DFT results

Compound, Symmetry, Functional, Result
Ta2VPt, P42/mmc, r2SCAN, density of states at the Fermi energy 0.72 per eV per atom
MnCu2K2Cl6, C2/m, r2SCAN+U+rVV10, CBM effective mass 0.52 m_0
Bi2Y5Sb2, Cmce, r2SCAN+rVV10, magnetization 0.11 T; spin polarisation at the Fermi level 3 %
NbAg2LiSe4, P-42m, r2SCAN+rVV10, hydrostatic pressure coefficient of the energy gap -54.8 meV/GPa; computed band gap volume deformation potential 0.98 eV; computed hydrostatic deformation potential of the lowest direct gap (dE/d ln V) 0.78 eV; B 17.8 GPa